## substitutional W on Si sites at the WSi₂(110)/TaN(0001) interface (tetragonal WSi₂, Ta-terminated WC-type TaN), one antisite atom per 0.71 nm², matched at 4:9 surface cells, rotated by 0.2°, TaN strained by 3.1% and 2.3%
RPBE results
remark: not checked against measurements; an idealized interface, with no sites tried inside the TaN
solute binding energy at the most stable site relative to a substitutional site in bulk WSi₂, negative if bound: -2.89 eV

## methylated amorphous SiO₂ as a model for SiOCH, with 2.8 Si–CH₃ nm⁻² and 1.4 OH nm⁻², reaction O-H* + Ru(C6H6)(chd) → O-Ru(C6H6)(chd·H)* (Ru(C6H6)(chd) = (benzene)(1,3-cyclohexadiene)ruthenium) at a full inhibitor layer of (dimethylamino)trimethylsilane (bound by SiMe3(NMe2) + H* → SiC3H9* + C2H7N; 0.7 per nm²), 1.45 nm² cell
rev-vdW-DF2//r2SCAN+rVV10 results
remark: not checked against measurements; one patch of a glass that a learned potential made; the slab may have a lower form
ΔETS (vs. separated reactants): 1.11 eV
activation barrier relative to the adsorbed state: 1.68 eV
ETS(inhibited) − ETS(uninhibited), each at its best site: 0.82 eV
E(adsorbed products) − E(separated reactants): 0.03 eV

## rutile TiO2 with 2 Ga for Ti and 1 O vacancy in 8 formula units, lowest arrangement found, (110) film at +2% biaxial strain, space group P1, the ideal rutile cell's axes a ≤ b, single domain at 0 K and fixed strain
GGA-PBEsol results
remark: the same calculation in r2SCAN+rVV10 missed its lab check; for one orientation of the dopants; the cell is polar, so this may be a frozen ferroelectric's response; undoped rutile TiO2 comes out much too soft
smallest eigenvalue of the static dielectric tensor: 38.6
second-largest principal static dielectric constant: 62.9
static dielectric constant κ along the highest-permittivity principal axis: 75.7

## monoclinic HfO2 (space group P21/c), La on Hf's site next to a vacancy of O, charge +2, spin 1/2, on the O site with 3 Hf at a mean 2.08 Å, about C1 symmetry
PBEsol on HSE06 geometries results
summed spin population Σρ(Hf): -0.04 electrons
summed spin population Σρ(La): 0.00 electrons
summed spin population Σρ(O): 1.04 electrons

## gaseous AlH2Et, name: ethyldihydridoaluminium
binary-encounter-Bethe (BEB) theory on Hartree-Fock orbitals with an ωB97M-V threshold results
remark: not checked against measurements
k_ion (Maxwellian electrons, kBT = 2 eV): 2.5e-16 m³/s
k_ion (Maxwellian electrons, kBT = 3 eV): 2.1e-15 m³/s
k_ion (Maxwellian electrons, kBT = 5 eV): 1.4e-14 m³/s
k_ion (Maxwellian electrons, kBT = 10 eV): 7.2e-14 m³/s

## amorphous InGaZnO4 of low density (5.53 g/cm³), Zn atom (with a share of the trapped electrons; neighbours O at 1.98, 2.05 and 2.07 Å; nearest metal In at 2.57 Å; 2.03 Å from the defect) at an O vacancy (charge 0; the missing O was bonded to 3 In and 1 Zn; nearest metals In at 1.7 Å, Zn at 2.0 Å, In at 2.5 Å, In at 2.9 Å and In at 2.9 Å)
r²SCAN results
remark: a learned potential made the glass
s-electron gain inside the atomic sphere vs. the same atom with no defect: 0.08

## h-BN (space group P6₃/mmc, hexagonal), boron–nitrogen divacancy (V(B)–V(N)), at the measured lattice, charge -1, spin 1/2, about C2v symmetry, nucleus: B with 3 N at 1.40 to 1.50 Å, 1.4 Å from the atom with the most spin, mean of 2 alike
r2SCAN on HSE06 geometries results
nuclear quadrupole coupling constant of ¹¹B: 3.45 MHz
net spin within the atom's Voronoi cell: 0.011 electrons

## V_O near the a-HfO₂/a-InGaZn₄O₇ interface, 0.8 Å into the amorphous HfO2 from interface 2, at a site bonded to 3 Hf, Fermi level at the VBM of amorphous InGaZn4O7, against O2 molecules
r²SCAN results
remark: one site in one model; the defect moves or rebonds away from this site; not converged with the cell's size; a lower structure may be missing; not checked against measurements
formation energy, charge state +2: -0.38 eV

## aqueous [TiCl4(H2O)2], octahedral, singlet
ωB97M-V/SMD//B3LYP-D4 with 12 explicit outer waters results
summed IAO partial charge of the outer waters: 0.34 e

## the reaction Ru(EtCp)(dmpd)* + O* → Ru(cyclo[C(CHCH3)CHCHCHCH])(dmpd)* + OH* on Ru(10-11), dmpd: 2,4-dimethylpentadienyl
harmonic transition-state theory on rev-vdW-DF2 results
remark: this method missed its lab check on barriers; close to its periodic image, so may depend on the cell's size
log10(k_rev/s⁻¹) at 300 °C, per site at unit coverages: -21.0

## pair of neutral O and Sb atoms in vacuum, lowest electronic state found, relative to the separate atoms
scalar-relativistic CCSD(T) results
remark: not checked against measurements
two-body interaction energy at 0.2 Å separation: 7608.0 eV
two-body interaction energy at 0.25 Å separation: 4694.4 eV
two-body interaction energy at 0.3 Å separation: 3083.3 eV
two-body interaction energy at 0.35 Å separation: 2143.3 eV
two-body interaction energy at 0.4 Å separation: 1548.8 eV
two-body interaction energy at 0.45 Å separation: 1134.3 eV

## thermal ALD of MoSi₂ on the Si-terminated (112) face of MoSi₂ in its tetragonal structure (MoCl₄ pulse then SiH₃CH₃ pulse), doses: 10 Pa for 2 s then 100 Pa for 10 s, with 5 s purges
a mean-field microkinetic model on r2SCAN+rVV10//rev-vdW-DF2 (worse than guessing on published processes) results
remark: this model missed its lab check; some by-products' volatility is assumed; saturation is unsure, as dense layers rebuild the surface; self-limited growth, with solid C favoured; the amount may depend on the film's assumed reach
net growth per cycle of molybdenum at a deposition temperature of 400 °C: 8.2 atoms/nm²
net growth per cycle of silicon at a deposition temperature of 400 °C: 16 atoms/nm²

## gaseous Hf(OH), name: hydroxohafnium
binary-encounter-Bethe (BEB) theory on Hartree-Fock orbitals with an ωB97M-V threshold results
remark: not checked against measurements; its ionization threshold is unsure; Hartree-Fock's electronic state may differ from DFT's
total electron-impact ionization cross section at 8 eV: 0.767 Å²
total electron-impact ionization cross section at 10 eV: 2.10 Å²
total electron-impact ionization cross section at 12 eV: 3.17 Å²
total electron-impact ionization cross section at 15 eV: 4.38 Å²
total electron-impact ionization cross section at 20 eV: 5.88 Å²
total electron-impact ionization cross section at 30 eV: 7.37 Å²

## aqueous oxidation of the Si-H bond of SiH-H on an edge of a ten-atom cage cut from silicon and capped with H, as on a (100) face (a cluster model of silicon) by peracetic acid, 3 further explicit waters, etchant at 1 mol/L, multistep oxidation
ωB97M-V/C-PCM//B3LYP-D4 results
remark: this method missed its lab check; in ωB97M-V/SMD it lies below a neighboring minimum, so is no barrier from that side
Gibbs free energy of the first transition state (Si-O bond formation and 2 H transfers) relative to the separated reactants at 25 °C: 100.8 kJ/mol

## zinc-blende InSb (space group F-43m), S on Sb's site, with the pure elements as reservoirs
r2SCAN+rVV10 with HSE06 band edges results
remark: an unsure finite-size correction; not checked against measurements
defect formation energy with EF halfway between the VBM and CBM: -0.60 eV
most stable charge state with the Fermi level at midgap: 1 e

## MoOCl4 adsorbed on Mo(110) precovered with 6.2 O per nm², 1.12 nm² cell
rev-vdW-DF2 results
remark: an adsorbed state may be short-lived; it may split as it lands
d_min(Mo_ads-Mo_surf): 2.61 angstrom
nearest-neighbour Cl_ads–Mo_surf distance: 2.56 angstrom
nearest-neighbour O_ads–Mo_surf distance: 2.10 angstrom
largest Mo-Cl bond length inside the adsorbate: 2.65 angstrom
adsorbate Mo–O bond length: 2.14 angstrom

## clean (111) surface of iridium, intact adsorbed CF, coverage 0.98 per nm²
r2SCAN on r2SCAN+rVV10 geometries results
work function with the adsorbate present: 5.65 eV

## amorphous Ga-Zn oxide (Ga:Zn = 5:1), Ga atom (neighbours O at 1.83, 1.89 and 1.90 Å; nearest metal Ga at 3.22 Å; 1.85 Å from the defect) with the most spin in its sphere at an O vacancy (charge +1; the missing O was bonded to 1 Ga and 2 Zn; nearest metals Ga at 1.9 Å, Zn at 2.3 Å, Zn at 2.5 Å, Ga at 3.3 Å and Ga at 3.5 Å)
r²SCAN results
remark: a learned potential made the glass; this form is never the stable one in HSE06
s contribution to the local spin moment in the PAW sphere: 0.125 electrons
l = 1 projected spin population in the atom's PAW augmentation sphere: 0.108 electrons
on-site d spin population (PAW sphere): 0.005 electrons

## tetragonal (P42/nmc) phase of HfO₂ doped with Gd on 6.25% of cation sites, with 1.56% of the O sites vacant for charge compensation, stress-free, one quasi-random Hf30Gd2O63 cell
r2SCAN+rVV10 results
remark: not checked against measurements; the cell is held, and may deform if free
mean electronic dielectric constant: 4.73

## cation-deficient wurtzite AlN with 2.08% of cation sites vacant to compensate O on 6.25% of anion sites, (0001) film at -2% biaxial strain, Al47N45O3 cell
GGA-PBEsol results
remark: not checked against measurements
lattice parameter a: 3.052 angstrom
unit-cell parameter c: 5.030 angstrom

## the gas-phase dissociative ionization e⁻ + CH2Br2 → CH2Br⁺ + Br + 2 e⁻
r2SCAN-D4//ωB97X-D3(BJ) results
0 K thermochemical limit for the reaction: 11.41 eV

## In₂O₃ (amorphous), O atom (bonded to 3 In; to 4 In without the defect; 1.74 Å from the defect) at interstitial H (charge -1; as a hydroxyl; nearest metals In at 2.6 Å, In at 2.7 Å, In at 2.8 Å, In at 2.8 Å and In at 3.1 Å)
LAK on r2SCAN geometries results
remark: such values missed their lab check; a learned potential made the glass; it may ionize in a larger cell; metals trap two of the electrons, and in HSE06 such forms are almost never as stable as charge +1; includes a lasting rearrangement of the glass
electric quadrupole coupling constant C_Q of the O-17 nucleus: 4.20 MHz

## PtSn₄ (space group Ccce, orthorhombic), r2SCAN structure, axes c < a < b
r²SCAN results
ballistic conductance per unit area across the (001) plane: 0.301 ×10¹⁵ S/m²
ballistic conductance per unit area across the (100) plane: 0.280 ×10¹⁵ S/m²
ballistic conductance per unit area across the (010) plane: 0.283 ×10¹⁵ S/m²
ballistic conductance per unit area across the (110) plane: 0.287 ×10¹⁵ S/m²
ballistic conductance per unit area across the (101) plane: 0.295 ×10¹⁵ S/m²
ballistic conductance per unit area across the (011) plane: 0.314 ×10¹⁵ S/m²

## Al₃V (space group I4/mmm, tetragonal), 0.2 at.% excess V, D022 structure
PBEsol + transition-state theory with r2SCAN vibrations results
remark: the same calculation in r2SCAN missed its lab check on diffusion in compounds; a lower path may exist
Ea(V, ∥ c, 300 °C) for net transport, non-tracer: 2.50 eV
base-10 logarithm of the net-transport diffusion coefficient of vanadium along [001], as distinct from its tracer value, in cm²/s at 100 °C: -37.2
base-10 logarithm of the net-transport diffusion coefficient of vanadium along [001], as distinct from its tracer value, in cm²/s at 300 °C: -25.4
base-10 logarithm of the net-transport diffusion coefficient of vanadium along [001], as distinct from its tracer value, in cm²/s at 400 °C: -22.1

## the gas-phase dissociative ionization e⁻ + SiCl3(Me-amd) → SiCl3⁺ + Me-amd + 2 e⁻, Me-amd: N,N'-dimethylacetamidinato
PBE0-D3(BJ)//ωB97X-D3(BJ) results
remark: not checked against measurements
0 K thermochemical limit for the reaction: 12.15 eV

## AlH₃F* → AlH₂F* + H* on the Al-terminated Al₃Ti(110) surface
RPBE//rev-vdW-DF2 results
remark: this method puts whole depositions too far uphill
ΔE_rxn (species adsorbed separately): -0.13 eV

## L12 ScIr3 (space group Pm-3m), (111) top surface, current along [10-1], single crystal with fully diffuse surfaces
r2SCAN + a Boltzmann size-effect model results
remark: not checked against measurements; its bulk resistivity comes from a calculation that missed its lab check
electrical resistivity as a 5 nm thin film at 295 K: 27.7 micro-ohm cm
electrical resistivity as a 10 nm thin film at 295 K: 24.4 micro-ohm cm
electrical resistivity as a 20 nm thin film at 295 K: 22.7 micro-ohm cm

## H/diamond(100), coverage 15.8 H nm⁻², adsorbed on the clean 2×1 reconstruction with symmetric dimers, 1.01 nm² cell
rev-vdW-DF2//r2SCAN+rVV10 results
remark: r2SCAN+rVV10 missed its lab check on level shifts; r2SCAN+rVV10's magnetism here may be an artefact
shift of the vacuum level from the unmodified surface, relative to the potential deep in the slab: -2.64 eV

## Si on S's site in free-standing monolayer 1T-SnS2
HSE results
remark: the same atoms are lower as another defect; a lower bound, as the guest's own compounds aren't counted; not checked against measurements
E^f(q = 0) at the Sn-rich limit, Si chemical potential set by bulk Si in the diamond structure: 2.58 eV
E^f(q = 0) at the S-rich limit, Si chemical potential set by bulk Si in the diamond structure: 3.26 eV

## VN (space group P-6m2), Al migration by the vacancy mechanism, on V's site, paired with a vacancy of V, rich limits set by the pure elements or spontaneous vacancies, ignoring other compounds
r²SCAN results
remark: this method missed its lab check; a structure wasn't relaxed in its final electronic state; diffusion in real samples may be far faster
diffusion activation energy at the equilibrium vacancy concentration under V-rich conditions: 6.58 eV
diffusion activation energy at the equilibrium vacancy concentration under N-rich conditions: 3.87 eV

## the gas-phase reaction WF6(NH2Me) → WF6 + MeNH2
a collision-limit estimate on PBE0-D3(BJ) results
remark: not checked against measurements; at the collision or kT/h limit
log10 k∞ (s⁻¹), upper bound, 400 °C: 13.1

## cubic BAs (space group F4̄3m, cubic), sulfur dopant on an arsenic site (S(As)), charge +1, no free-carrier scattering, 1e20 defects/cm³, 300 K, relaxation-time approximation
HSE06 (partly with r2SCAN force constants) + T-matrix and Boltzmann transport results
remark: the same calculation in r2SCAN missed its lab check on dopants that give free carriers
frequency below which phonons carry 50% of the heat: 3.9 THz
MFP below which phonons contribute 50% of the lattice thermal conductivity: 400 nm